Calculated properties

| Formula | System | Method | Highest harmonic wavenumber [cm-1] |
|---|---|---|---|
| [RuF2(OH)2(H2O)2](aq) | spin-1 octahedral complex | B3LYP-D4/C-PCM with no outer waters | 3796 |
| [Mg(HO2)(OH)(H2O)3](aq) | trigonal bipyramidal, singlet, ligand bound by 1 O, protonated at O; ligand, in any protonation state: peroxide | B3LYP-D4/C-PCM with no outer waters | 3846 |
| [Fe(CH3O3S)(H2O)5]2+ (solvent: water) | octahedral, sextet, ligand bound by 1 sulfuryl O; ligand, in any protonation state: methanesulfonate | B3LYP-D4/C-PCM with no outer waters | 3799 |
| [In(C6H5O7)(H2O)3](aq) | octahedral, singlet, ligand bound by 1 alcohol O and 2 carboxyl O, protonated at carboxyl O; ligand, in any protonation state: citrate | B3LYP-D4/C-PCM with no outer waters | 3793 |